First-principles data

Calculations on LiAgCl2 [R-3m] with PBE+D3(BJ) yield a V/N of 18.8 A^3/atom.